DFT results

Within r²SCAN, Pt$_{2}$Ni$_{3}$B$_{2}$ (platinum nickel boride) (C2/m) is found to have a spectral reflectance at 589 nm of 58.64 %, a refractive index n (λ = 589 nm) of 2.546, an optical extinction coefficient at a wavelength of 589 nm of 3.472, a refractive index n (λ = 193 nm) of 1.838 and an optical extinction coefficient at a wavelength of 193 nm of 1.640.
WMo$_{4}$Si$_{3}$ (tungsten molybdenum silicide) (I4/mcm) (under +2.25% shear between [100] and [001]) was studied in mBEEF, where its spectral reflectance at 589 nm equals 51.35 %, its refractive index n (λ = 589 nm) equals 3.672, its optical extinction coefficient at a wavelength of 589 nm equals 2.892, its refractive index n (λ = 193 nm) equals 2.263 and its optical extinction coefficient at a wavelength of 193 nm equals 2.173.
Within r²SCAN, KAgPtF$_{6}$ (potassium silver platinum fluoride) (P312) (-1% isotropic strain within the (0001) plane) is found to have a spectral reflectance at 589 nm of 8.278 %, a refractive index n (λ = 589 nm) of 1.808, an optical extinction coefficient at a wavelength of 589 nm of 0.004, a refractive index n (λ = 193 nm) of 1.427 and an optical extinction coefficient at a wavelength of 193 nm of 0.785.
Ni$_{3}$Pb intermetallic (Pm-3m) (at the lattice parameters of Pd$_{3}$Pb) was studied in AM05 (remark: doubtful), where its spectral reflectance at 589 nm equals 47.58 %, its refractive index n (λ = 589 nm) equals 2.817, its optical extinction coefficient at a wavelength of 589 nm equals 2.632, its refractive index n (λ = 193 nm) equals 0.948 and its optical extinction coefficient at a wavelength of 193 nm equals 1.877.
Within rSCAN, HfGa$_{12}$ intermetallic (Fm-3m) is found to have a spectral reflectance at 589 nm of 65.88 %, a refractive index n (λ = 589 nm) of 3.732, an optical extinction coefficient at a wavelength of 589 nm of 4.621, a refractive index n (λ = 193 nm) of 0.522 and an optical extinction coefficient at a wavelength of 193 nm of 2.164.
L12 Pd$_{3}$Sn (Pm-3m) (-3% isotropic strain within the (111) plane) was studied in r²SCAN, where its spectral reflectance at 589 nm equals 67.77 %, its refractive index n (λ = 589 nm) equals 3.359, its optical extinction coefficient at a wavelength of 589 nm equals 4.763, its refractive index n (λ = 193 nm) equals 1.543 and its optical extinction coefficient at a wavelength of 193 nm equals 1.683.
Within r²SCAN, MnOs$_{6}$Al$_{5}$ intermetallic (Cmmm) is found to have a spectral reflectance at 589 nm of 49.67 %, a refractive index n (λ = 589 nm) of 2.255, an optical extinction coefficient at a wavelength of 589 nm of 2.707, a refractive index n (λ = 193 nm) of 1.732 and an optical extinction coefficient at a wavelength of 193 nm of 1.644.
Within r²SCAN, Co$_{2}$AgCu$_{2}$In intermetallic (P-6m2) is found to have a spectral reflectance at 589 nm of 58.40 %, a refractive index n (λ = 589 nm) of 1.984, an optical extinction coefficient at a wavelength of 589 nm of 3.189, a refractive index n (λ = 193 nm) of 1.243 and an optical extinction coefficient at a wavelength of 193 nm of 1.896.
BaRu$_{2}$SnO$_{6}$ (barium ruthenium tin oxide) (P4/mmm) was studied in GGA-PBEsol (remark: doubtful), where its spectral reflectance at 589 nm equals 19.00 %, its refractive index n (λ = 589 nm) equals 2.213, its optical extinction coefficient at a wavelength of 589 nm equals 0.778, its refractive index n (λ = 193 nm) equals 1.854 and its optical extinction coefficient at a wavelength of 193 nm equals 1.930.
Within GGA-PBEsol, CuNbS$_{3}$ (copper niobium sulfide) (R-3) is found to have a spectral reflectance at 589 nm of 47.95 %, an optical extinction coefficient at a wavelength of 589 nm of 2.652, a refractive index n (λ = 193 nm) of 1.867 and an optical extinction coefficient at a wavelength of 193 nm of 1.696.
Within GGA-PBEsol, IrAlO$_{4}$ (iridium aluminum oxide) (I4$_{1}$md) (at 10 GPa) (remark: doubtful: two programs disagree under PBEsol) is found to have a spectral reflectance at 589 nm of 22.39 %, an optical extinction coefficient at a wavelength of 589 nm of 1.013, a refractive index n (λ = 193 nm) of 2.334 and an optical extinction coefficient at a wavelength of 193 nm of 0.797.
Within GGA-PBEsol, Hf2Fe2Ir2AlGa (P-4m2) is found to have a spectral reflectance at 589 nm of 52.19 %, a refractive index n (λ = 589 nm) of 4.269, an optical extinction coefficient at a wavelength of 589 nm of 2.820 and a refractive index n (λ = 193 nm) of 1.894.
Hg$_{2}$SeTe (Pmmn) was studied in GGA-PBEsol, where its spectral reflectance at 589 nm equals 54.84 %, its refractive index n (λ = 589 nm) equals 4.697, its optical extinction coefficient at a wavelength of 589 nm equals 3.025, its refractive index n (λ = 193 nm) equals 1.023 and its optical extinction coefficient at a wavelength of 193 nm equals 1.507.
V2Sn (Cmcm) was studied in r²SCAN (remark: doubtful: two programs disagree under PBEsol), where its spectral reflectance at 589 nm equals 52.45 % and its optical extinction coefficient at a wavelength of 589 nm equals 2.976.
Within r2SCAN-L, MoCo$_{2}$CuAl$_{4}$ intermetallic (R-3m) is found to have a spectral reflectance at 589 nm of 46.71 %, a refractive index n (λ = 589 nm) of 2.764, an optical extinction coefficient at a wavelength of 589 nm of 2.565, a refractive index n (λ = 193 nm) of 1.964 and an optical extinction coefficient at a wavelength of 193 nm of 2.582.
Within r²SCAN, Zr2Al3 (Fdd2) (-2% biaxial strain in the (001) plane) is found to have a spectral reflectance at 589 nm of 50.79 %, a refractive index n (λ = 589 nm) of 3.459, an optical extinction coefficient at a wavelength of 589 nm of 2.869, a refractive index n (λ = 193 nm) of 1.740 and an optical extinction coefficient at a wavelength of 193 nm of 2.681.
Within r²SCAN, Sn$_{3}$S$_{2}$SeTe$_{3}$ (R3) is found to have a spectral reflectance at 589 nm of 36.46 %, a refractive index n (λ = 589 nm) of 3.352, an optical extinction coefficient at a wavelength of 589 nm of 1.470, a refractive index n (λ = 193 nm) of 1.240 and an optical extinction coefficient at a wavelength of 193 nm of 2.413.
LaIrSbO6 (P312) (-4.5% biaxial strain in the (0001) plane) was studied in MS-B86bl, where its spectral reflectance at 589 nm equals 15.98 %, its refractive index n (λ = 589 nm) equals 2.331, its optical extinction coefficient at a wavelength of 589 nm equals 0.038, its refractive index n (λ = 193 nm) equals 2.608 and its optical extinction coefficient at a wavelength of 193 nm equals 1.382.
Within LDA, NbS$_{2}$ (niobium sulfide) (P-6m2) is found to have a spectral reflectance at 589 nm of 27.10 %, a refractive index n (λ = 589 nm) of 3.152, an optical extinction coefficient at a wavelength of 589 nm of 0.236, a refractive index n (λ = 193 nm) of 1.759 and an optical extinction coefficient at a wavelength of 193 nm of 2.155.
Hf$_{4}$ZrRh intermetallic (P4/mmm) ([001] axis strained uniaxially by -1%) was studied in LDA, where its spectral reflectance at 589 nm equals 56.43 %, its refractive index n (λ = 589 nm) equals 3.225, its optical extinction coefficient at a wavelength of 589 nm equals 3.429, its refractive index n (λ = 193 nm) equals 1.199 and its optical extinction coefficient at a wavelength of 193 nm equals 2.303.
Within mBEEF, SnSb$_{2}$O$_{6}$ (C2/c) is found to have a spectral reflectance at 589 nm of 21.92 %, a refractive index n (λ = 589 nm) of 2.436, an optical extinction coefficient at a wavelength of 589 nm of 0.821, a refractive index n (λ = 193 nm) of 1.964 and an optical extinction coefficient at a wavelength of 193 nm of 0.996.
Within r²SCAN, PtCo$_{3}$Al$_{4}$ intermetallic (P4/mmm) ([110] axis strained uniaxially by -0.75%) is found to have a spectral reflectance at 589 nm of 46.32 %, a refractive index n (λ = 589 nm) of 2.521, an optical extinction coefficient at a wavelength of 589 nm of 2.527, a refractive index n (λ = 193 nm) of 2.380 and an optical extinction coefficient at a wavelength of 193 nm of 2.135.
TiSnPtSe6 (P3m1) (+2% uniaxial strain along [1-100], other dimensions held) was studied in rev-vdW-DF2, where its spectral reflectance at 589 nm equals 45.82 %, its refractive index n (λ = 589 nm) equals 3.434, its optical extinction coefficient at a wavelength of 589 nm equals 2.386, its refractive index n (λ = 193 nm) equals 1.367 and its optical extinction coefficient at a wavelength of 193 nm equals 2.188.
Within GGA-PBEsol, MgAl$_{2}$O$_{4}$ spinel (Fd-3m) is found to have a spectral reflectance at 589 nm of 7.952 %, a refractive index n (λ = 589 nm) of 1.786, an optical extinction coefficient at a wavelength of 589 nm of 0.000, a refractive index n (λ = 193 nm) of 2.032 and an optical extinction coefficient at a wavelength of 193 nm of 0.209. In the lab, MgAl2O4 (Fd-3m) shows a refractive index of 1.718 (spinel, at 589 nm, red gem spinel).